Simulation summary

Q: What does r2SCAN+rVV10 give for RbMnTe₂ (I4̄m2)?
A: The m(Mn) is 4.13 μB and the m(Te) is -0.14 μB.

Task: estimate the r2SCAN result for Mg2Rh3Ir3B4 (Pm).
Answer: K0 215 GPa